Simulation summary

[LDA] Ca₂RuIr₃Si₄ [P4̄m2, tetragonal], La at the Ca position (LaCa), 1-in-8 replacement: N(E) within ~0.4 eV of EF = 0.465 states/eV per atom
[HSE06] TiPt₃CuAg [Pm, monoclinic]: N(E) within ~0.4 eV of EF = 0.314 states/eV per atom, E_mix (ref. TiPt₃Ag₂ and TiPt₃Cu₂, both Cmmm) = 19.88 meV atom⁻¹